Computed values

According to r²SCAN, AsAuF6 (space group Fm-3m) has a mean atomic volume of 19 Å³/atom.
According to GGA-PBEsol, ZrRhPdCu (space group Pmmm) has an electronic density of states near the Fermi level (within about 0.2 eV) of 0.204 states/eV per atom, an average Fermi velocity of 4.060 10⁵ m/s, a shear modulus (VRH average) of 87.56 GPa, a VRH Young's modulus of 228.2 GPa, a Poisson's ratio (Voigt–Reuss–Hill average) of 0.303 and a longitudinal wave speed cL in a polycrystal of 5.506 km/s.
At the HSE level, tetragonal rutile tin dioxide (+1.5% shear strain between [110] and [001]) shows a mean nearest-neighbour distance of 2.057 angstrom, a minimum first-shell distance around Sn of 2.053 angstrom and a maximum first-shell bond length around tin of 2.071 angstrom.
According to r²SCAN, V5Se4 (space group I4/m) (+0.75% biaxial strain in the (001) plane) has a mean atomic volume of 16 Å³/atom.
At the GGA-PBEsol level, pyrochlore lanthanum zirconate (remark: doubtful) shows a mh* (harmonic average over directions) of 0.801 m_0.
At the SevenNet-l3i5 (machine-learned potential) level, rhombohedral NbCoSi (space group R-3m, no. 166) shows a K0 of 151 GPa.
At the r2SCAN+rVV10 level, GeS (space group Imm2) (remark: doubtful: it relaxed to a cell whose proportions differ from the given one's by over 8%) shows a heat of formation of -0.3 eV atom⁻¹. Experiment gives GeS (orthorhombic, Pnma) a formation enthalpy of -69 kJ/mol.
According to HISS+SOC, orthorhombic WB4 (tungsten tetraboride) (space group Immm, no. 71) (+2.25% shear strain between [100] and [010]) has a theoretical band gap Eg of 0.0 eV.
According to LDA, cubic ZnTe (zinc telluride) (space group F-43m, no. 216) has a K0 of 56 GPa. Measurements on ZnTe (F-43m) find a bulk modulus of 51 GPa (cubic ZnS type, mean cation polyhedral modulus, equals crystal's by symmetry).
According to r²SCAN, triclinic UNi2P2O10 (space group P-1, no. 2) has a heat of formation of -2.4 eV atom⁻¹.
At the HSE level, AlNbO4 (space group Cmcm) shows an a of 5.632 angstrom, a lattice parameter b of 8.575 angstrom, a c lattice constant of 5.863 angstrom, a density of 4.314 g cm⁻³ and a mean nearest-neighbour distance of 1.839 angstrom.
At the r²SCAN level, rock-salt yttrium monoselenide (space group Fm-3m, no. 225) (at 1.5 GPa) shows an electronic density of states near the Fermi level (within about 0.2 eV) of 0.481 states/eV per atom and an average Fermi velocity of 8.720 10⁵ m/s.
At the LDA+SOC level, hexagonal CeCo2Al3 (space group P6/mmm, no. 191) shows an electronic density of states near the Fermi level (within about 0.2 eV) of 1.506 states/eV per atom and a maximum spin magnetic moment on a single atom of 0.025 μ_B.
According to LDA, R-Nb2O5 (space group C2/m) (+2.4% uniaxial strain along [001], other dimensions held) has a mh* (harmonic average over directions) of 2.001 m_0, a strain energy per atom of 6.410 meV per atom and a uniaxial tensile stress (negative in compression) of 6.044 GPa.
According to HSE03, monoclinic VSnTeS2Se (space group Cm, no. 8) (on the lattice of NbSnTeS2Se) has a theoretical band gap Eg of 0.0 eV.
At the GGA-PBEsol level, Mg7MnO8 (space group P4/mmm) shows a maximum spin magnetic moment on a single atom of 4.363 μ_B.
At the r²SCAN level, monoclinic Sr3Mg2Sb4 (space group C2/m, no. 12) shows a density of 4.571 g cm⁻³, a mean nearest-neighbour distance of 3.036 angstrom, an a of 17.36 angstrom, a lattice parameter b of 4.725 angstrom, a c lattice constant of 7.649 angstrom and a lattice parameter β (conventional cell) of 112.4 deg.
According to GGA-PBEsol, monoclinic TaWSe5 (space group C2/c, no. 15) has a mean atomic volume of 24 Å³/atom.
According to r2SCAN+D4, cubic Cu4Sb6N12O (space group I-43m, no. 217) has an electronic density of states near the Fermi level (within about 0.4 eV) of 0.659 states/eV per atom.
According to r²SCAN, monoclinic PdPtB (space group P2/m, no. 10) (+2.25% biaxial strain in the (001) plane) has an a of 4.635 angstrom, a lattice parameter b of 3.273 angstrom, a c lattice constant of 5.168 angstrom, a density of 13.24 g cm⁻³, a mean nearest-neighbour distance of 2.121 angstrom and a minimum first-shell distance around B of 2.090 angstrom.
At the MS1 level, Sn4TeS7 (space group R3m) (on the lattice of Mo4TeS7) shows an electronic density of states near the Fermi level (within about 0.4 eV) of 0.371 states/eV per atom.
According to r²SCAN, orthorhombic PdCu5Sn2 (space group Pmm2, no. 25) has an electronic density of states near the Fermi level (within about 0.2 eV) of 0.294 states/eV per atom.
At the GGA-PBEsol level, Zr3GaN (space group Cmcm) (+1% uniaxial strain along [001]) shows a mean atomic volume of 17 Å³/atom.
According to r²SCAN, monoclinic Cu2HgSiSeTe3 (space group Cm, no. 8) (+1% biaxial strain in the (100) plane) has a strain energy per atom of 1.784 meV per atom and an avg. in-plane stress (+ = tension) of 1.126 GPa.
At the PET-OMat-S (machine-learned potential) level, Mg2Cd6S5Se3 (space group P3m1) shows an elastic stiffness coefficient c44 of 15.04 GPa, a Poisson's ratio (Voigt–Reuss–Hill average) of 0.346, a longitudinal wave speed cL in a polycrystal of 4.085 km/s, a polycrystalline shear wave velocity of 1.983 km/s and a θD from elastic constants of 221.8 K.
At the GGA-PBEsol level, tetragonal Fe2CoPdNi4 (space group P4/mmm, no. 123) (remark: without LO-TO splitting) shows a highest Γ-point phonon frequency of 273 cm^-1.
At the r²SCAN level, tetragonal AuAlTeSe (space group P4mm, no. 99) shows an electronic density of states near the Fermi level (within about 0.2 eV) of 0.226 states/eV per atom.
According to r²SCAN, hexagonal rubidium hexafluoromanganate(IV) (spins alternating (0001) planes) has a maximum spin magnetic moment on a single atom of 2.781 μ_B and an E − EFM (FM-initialized reference) of 0.16 meV per Mn atom.
According to GGA-PBEsol, Co6BGa2 (space group P-62m) has an electronic density of states near the Fermi level (within about 0.2 eV) of 1.298 states/eV per atom, a near-EF spin polarization of -58.70 % and a maximum spin magnetic moment on a single atom of 1.099 μ_B.
At the GGA-PBEsol level, monoclinic Zr4PdPt3Ge4 (space group Pm, no. 6) shows a reflectivity at 589 nm of 50.30 %, an index of refraction at 589 nm of 3.768, a k (589 nm) of 2.755, an index of refraction at 193 nm of 1.948 and a k (193 nm) of 2.279.
At the HSE level, CsRbF4 (space group I41/amd) (remark: doubtful: it includes the strain energy of another functional's geometry) shows a heat of formation of -1.5 eV atom⁻¹.
According to r²SCAN, SrCu4Sn2 (space group I4/mcm) (+2.4% biaxial strain in the (001) plane) (remark: doubtful) has a strain energy per atom of 9.818 meV per atom.